Simulation summary

With transition-state theory on optB88-vdW//r²SCAN+rVV10, we obtain for the reaction Ru(PhEt)(Et-chd) → Ru(Et-chd)* + PhEt* (Ru(PhEt)(Et-chd) = (1-ethyl-1,4-cyclohexadiene)(ethylbenzene)ruthenium) at a full inhibitor layer of butanethiol (bound by BuSH → C4H9S* + ½ H2; 6.1 per nm²) on bare Cu(111) (1.48 nm² cell, gas at 10 Pa) (remark: not checked against measurements; a surface atom is drawn up, over an unknown barrier; from a constrained structure, not a true saddle; its electronic state is in doubt; the final products' energy is unknown; the top may be a constrained point on the way into the layer; with estimated vibrations) a log10 of the net rate per site in s⁻¹, ignoring competing reactions (150 °C) of -31.7, a log10 of the net rate per site in s⁻¹, ignoring competing reactions (250 °C) of -25.5 and a log10 of the net rate per site in s⁻¹, ignoring competing reactions (350 °C) of -21.3.
Calculations on the reaction O-[C6H12BO2]* + Hf(NMe2)4 → O-Hf(NMe2)3* + [C6H12BO2]NMe2 (Hf(NMe2)4 = tetrakis(dimethylamido)hafnium) at a full inhibitor layer of pinacolborane (bound by HBpin + H* → BC6H12O2* + H2; 3.3 per nm²) on amorphous HfO2 surface with an OH density of 6.7 nm⁻² (1.19 nm² cell, gas at 10 Pa) with transition-state theory on ωB97M-V//r²SCAN+rVV10 (remark: not checked against measurements; from a constrained structure, not a true saddle; one patch of a glass that a learned potential made; the final products' energy is unknown; with estimated vibrations) yield a log10 of the net rate per site in s⁻¹, ignoring competing reactions (150 °C) of -74.8, a log10 of the net rate per site in s⁻¹, ignoring competing reactions (250 °C) of -62.0 and a log10 of the net rate per site in s⁻¹, ignoring competing reactions (350 °C) of -53.3.
Calculations on the reaction WCl4* + H2 → WHCl3* + HCl on TiN(111) with the next layer's N sites all occupied by O, H on one in three O, and the product of WCl5 reacting at O-H* to give O-WCl4* and HCl (0.93 nm² cell, gas at 10 Pa) with transition-state theory on r²SCAN+rVV10 (remark: not checked against measurements; a lower path may exist; the precursor's own reaction is doubtful) yield a log10 of the net rate per site in s⁻¹, ignoring competing reactions (150 °C) of -9.4, a log10 of the net rate per site in s⁻¹, ignoring competing reactions (250 °C) of -6.8, a log10 of the net rate per site in s⁻¹, ignoring competing reactions (350 °C) of -5.2 and a log10 of the net rate per site in s⁻¹, ignoring competing reactions (450 °C) of -4.0.
With transition-state theory on optB88-vdW//r²SCAN+rVV10, we obtain for the reaction [C4H9S]* + HfCp(OMe)3 → OMe* + [C4H9S]Hf(C5H5)(OMe)2 (HfCp(OMe)3 = (cyclopentadienyl)trimethoxohafnium) at a full inhibitor layer of butanethiol (bound by BuSH → C4H9S* + ½ H2; 6.1 per nm²) on clean (110) surface of tungsten (1.48 nm² cell, gas at 10 Pa) (remark: not checked against measurements; an inhibitor lifts off the surface, over an unknown barrier; from a constrained structure, not a true saddle; the final products' energy is unknown; with estimated vibrations) a log10 of the net rate per site in s⁻¹, ignoring competing reactions (150 °C) of -81.5, a log10 of the net rate per site in s⁻¹, ignoring competing reactions (250 °C) of -67.4 and a log10 of the net rate per site in s⁻¹, ignoring competing reactions (350 °C) of -57.7.
Calculations on the reaction [C6H5N]H* + Rh(acac)3 → [C6H5N]Rh(acac)2* + Hacac (Rh(acac)3 = tris(acetylacetonato)rhodium) at a full inhibitor layer of aniline (bound by aniline → C6H6N* + ½ H2; 1.9 per nm²) on clean (0001) surface of ruthenium (1.57 nm² cell, gas at 10 Pa) with transition-state theory on r²SCAN+rVV10 (remark: not checked against measurements; the top may be a constrained point on the way into the layer; with estimated vibrations) yield a log10 of the net rate per site in s⁻¹, ignoring competing reactions (150 °C) of -9.5, a log10 of the net rate per site in s⁻¹, ignoring competing reactions (250 °C) of -8.8 and a log10 of the net rate per site in s⁻¹, ignoring competing reactions (350 °C) of -8.3.
Calculations on the reaction O-H* + CoCp(CO)2 → O-Co(CO)2* + CpH (CoCp(CO)2 = dicarbonyl(cyclopentadienyl)cobalt) at a full inhibitor layer of acetic acid (bound by AcOH + OH* → C2H3O2* + H2O; 3.4 per nm²), less one molecule per cell, on amorphous SiO2 surface with an OH density of 4.1 nm⁻² (1.45 nm² cell, gas at 10 Pa) with transition-state theory on rev-vdW-DF2//r²SCAN+rVV10 (remark: not checked against measurements; one patch of a glass that a learned potential made; the slab has a lower form; with estimated vibrations) yield a log10 of the net rate per site in s⁻¹, ignoring competing reactions (150 °C) of -17.6, a log10 of the net rate per site in s⁻¹, ignoring competing reactions (250 °C) of -14.3 and a log10 of the net rate per site in s⁻¹, ignoring competing reactions (350 °C) of -12.1.